First-principles data

LuYSeS in R3m / DFT (PBEsol) / density: 7.42 g/cm³ / energy above competing phases: -15 meV/atom / states at Fermi level: 0.17 per eV per atom
As$_3$CsMg$_4$ in P4/mmm / r2SCAN meta-GGA / density: 3.49 g/cm³ / energy above competing phases: -19 meV/atom / cohesive energy: 2.85 eV/atom
LuYBi2 in R-3m / r2SCAN meta-GGA / density: 9.20 g/cm³ / energy above competing phases: 0 meV/atom / cohesive energy: 4.27 eV/atom / states at Fermi level: 0.11 per eV per atom
Bi7InS12 in Pm / r2SCAN+rVV10 / density: 6.59 g/cm³ / energy above competing phases: 28 meV/atom / cohesive energy: 3.34 eV/atom